Compound & Case & Method & Remark & Result \\
\hline
H-atom loss on electron ionization of gaseous SeH(NCO) (products: Se(NCO)⁺ + H + 2 e⁻) & - & B2GP-PLYP-D3(BJ)//ωB97X-D3(BJ) & not checked against measurements & thermochemical threshold energy at 0 K 11.90 eV \\
pristine TiN(100) & reaction Ru(tmm)(CO)3 → Ru(tmm)(CO)2* + CO* (Ru(tmm)(CO)3 = tricarbonyl(trimethylenemethane)ruthenium) at a full inhibitor layer of thiophene (bound by thiophene → C4H3S* + ½ H2; 3.9 per nm²), less one molecule per cell,, 1.78 nm² cell & rev-vdW-DF2//r2SCAN+rVV10 & not checked against measurements & reaction energy (from the separated reactants to the adsorbed products) 0.22 eV \\
W(110) (clean surface) & reaction SiMe3(OMe) → SiMe3* + OMe* (SiMe3(OMe) = methoxytrimethylsilane), 1.13 nm² cell, gas at 10 Pa & transition-state theory on r2SCAN+rVV10 & this method missed its lab check on sticking probabilities; with estimated vibrations & log10 of the prefactor of the reaction from the adsorbed state in s⁻¹ (250 °C) 10.9; log10 of the rate constant of the reaction from the adsorbed state in s⁻¹ (250 °C) 7.9 \\
4-layer stack of H-MoTe2 in AbA BcB AbA BcB stacking & sites lettered from the bottom, anions in capitals & LDA & not checked against measurements & valence band maximum relative to the vacuum above -5.037 eV; conduction band minimum relative to the vacuum above -4.234 eV \\
amorphous Si3N4 with 4.3 NH2 and 4.3 NH per nm² & etch step (*N)2(*NH)Si(NH2) + HF(g) → (*N)2(*NH)SiF + NH3(g) (HF replacing NH2, with a neighbouring group of the surface as the proton's relay), at the Si that starts bonded to N at 1.71, N at 1.71, N at 1.81 and N at 1.85 Å, whose 1.71 Å bond breaks, 1.16 nm² cell & HSE06-D3(BJ)//r2SCAN+rVV10 & not checked against measurements; its edge-sharing tetrahedra may be unusually reactive; one patch of a glass that a learned potential made; one site of one small amorphous model; other bonds change too; the surface is metastable, as it has a lower form & reaction energy (from the separated reactants to the separated products) -0.86 eV; reaction energy (from the separated reactants to the adsorbed products, before desorption) -1.22 eV; desorption energy of the gaseous product 0.36 eV \\
GaMe3 adsorbed on bare Si0.5Ge0.5(100), with buckled dimers (p(2×2)) & coverage 0.82 per nm², reacted: split into GaC2H6 (on Ge) and CH3 (on Si), 1 Ga-C bond opened & HSE06-D3//r2SCAN+rVV10 & the same calculation in r2SCAN+rVV10 missed its lab check; one random arrangement of the alloy & reactive adsorption energy from the gas (negative if exothermic) -2.72 eV \\
reaction Mo((CH3)3CN)2(N(CH3)2)2* + O* → Mo(CH3C(CH2)(CH3)N)((CH3)3CN)(N(CH3)2)2* + OH* on Mo(110) precovered with 4.6 O per nm² & 1.75 nm² cell & harmonic transition-state theory on optB88-vdW//rev-vdW-DF2 & the same calculation in rev-vdW-DF2 missed its lab check on clean surfaces' barriers; may be too fast, as any rise to the separated fragments isn't counted & log10 of the forward rate constant in s⁻¹ (200 °C, per site at unit coverages) -8.0; log10 of the forward rate constant in s⁻¹ (300 °C, per site at unit coverages) -4.4; log10 of the forward rate constant in s⁻¹ (400 °C, per site at unit coverages) -1.9 \\
fluorinated wurtzite ZnO(10-10), with 11.9 F per nm² & reaction Zn* + F* + Htfac(g) → Zn(tfac)* + HF(g) (tfac = trifluoroacetylacetonate) at a top Zn atom (originally bonded to 4 F and 1 O), 1.34 nm² cell & rev-vdW-DF2//r2SCAN+rVV10 & not checked against measurements; the surface is metastable, as it has a lower form & reaction energy of the ligand's uptake -0.17 eV \\